Simulation summary

At the r²SCAN+rVV10 level, a lone Fe adatom on stepped Au(111) at the B step (triangular microfacet) (remark: this method missed its lab check on metal adatoms) shows an E_ads at the step foot (vs. free atom, negative = bound) of -3.995 eV.
According to r²SCAN+rVV10, a single In adatom at a close-packed step on the Rh(100) surface (remark: this method missed its lab check on metal adatoms; the program warned about an electronic state; the slab's magnetism may be an artefact) has an E_ads at the step foot (vs. free atom, negative = bound) of -4.751 eV.
According to DFT-PBEsol, a single Ta adatom at an A step (with a square microfacet) of Ti(0001) (remark: the same calculation in r2SCAN+rVV10 missed its lab check on metal adatoms; the adatom is metastable, as it's lower once it enters or rearranges the surface) has an E_ads at the step foot (vs. free atom, negative = bound) of -7.743 eV.
At the DFT-PBEsol level, a single Bi adatom at an A step (with a square microfacet) of Pt(111) (remark: the same calculation in r2SCAN+rVV10 missed its lab check on metal adatoms) shows an E_ads at the step foot (vs. free atom, negative = bound) of -5.493 eV.
At the DFT-PBEsol level, a single Pd adatom at a close-packed step on the Al(100) surface (remark: the same calculation in r2SCAN+rVV10 missed its lab check on metal adatoms) shows an E_ads at the step foot (vs. free atom, negative = bound) of -5.643 eV.
According to r²SCAN+rVV10, a single Mn adatom at an A step (with a square microfacet) of Zn(0001) (remark: this method missed its lab check on metal adatoms; the adatom is metastable, as it's lower once it enters or rearranges the surface) has an E_ads at the step foot (vs. free atom, negative = bound) of -2.685 eV.
At the DFT-PBEsol level, a lone Ti adatom on stepped Hf(0001) at the B step (triangular microfacet) (remark: the same calculation in r2SCAN+rVV10 missed its lab check on metal adatoms; functionals disagree on its spin) shows an E_ads at the step foot (vs. free atom, negative = bound) of -5.392 eV.
At the RPBE level, a single Ti adatom at a close-packed step of Ag(100) (remark: the same calculation in r2SCAN+rVV10 missed its lab check on metal adatoms; the adatom is metastable, as it's lower once it enters or rearranges the surface) shows an E_ads at the step foot (vs. free atom, negative = bound) of -2.797 eV.
According to r²SCAN+rVV10, a single Hf adatom at a close-packed step on the Mo(110) surface (remark: this method missed its lab check on metal adatoms; the slab's magnetism may be an artefact) has an E_ads at the step foot (vs. free atom, negative = bound) of -7.275 eV.
According to r²SCAN+rVV10, a single Cr adatom at an A step (with a square microfacet) of Cu(111) (remark: this method missed its lab check on metal adatoms) has an E_ads at the step foot (vs. free atom, negative = bound) of -3.007 eV.
At the RPBE level, a single Al adatom at a close-packed step on the Ni(100) surface (remark: the same calculation in r2SCAN+rVV10 missed its lab check on metal adatoms) shows an E_ads at the step foot (vs. free atom, negative = bound) of -4.373 eV.
At the r²SCAN+rVV10 level, a single Zn adatom at a close-packed step on the Nb(110) surface (remark: this method missed its lab check on metal adatoms; the program warned about an electronic state; the slab's magnetism may be an artefact) shows an E_ads at the step foot (vs. free atom, negative = bound) of -2.355 eV.
According to r²SCAN+rVV10, a lone Mo adatom on stepped Mg(0001) at the B step (triangular microfacet) (remark: this method missed its lab check on metal adatoms; the adatom is metastable, as it's lower once it enters or rearranges the surface; functionals disagree on its spin) has an E_ads at the step foot (vs. free atom, negative = bound) of -2.572 eV.
At the r²SCAN+rVV10 level, a single Sn adatom at an A step (with a square microfacet) of Ir(111) (remark: this method missed its lab check on metal adatoms) shows an E_ads at the step foot (vs. free atom, negative = bound) of -6.176 eV.